Computed values

DFT-PBEsol predicts that a neutral H interstitial in SiGe (R-3m) (52-atom cell, Ge-rich) (remark: doubtful: it includes the strain energy of another functional's geometry) has a formation energy of 1.17 eV. Stillinger-Weber (force field) gives CdZn4Se3Te2 (R3m) a lowest optical phonon at the zone centre (negative if imaginary) of 35.51 cm⁻¹.